Calculated properties

## zinc-blende GaAs [F-43m]
HSE06@PBE results
calculated minimum direct band gap: 1.263 eV
measured: band gap 1.43 eV (sphalerite, at Γ)

## alpha-CsCl
HSE06@PBE results
calculated minimum direct band gap: 6.643 eV
measured: band gap 8.2 eV

## InSc2N3 [P3m1]
GGA-PBEsol results
calculated minimum direct band gap: 1.683 eV

## BeHgS2 [P-4m2]
HSE06@PBE results
calculated minimum direct band gap: 2.161 eV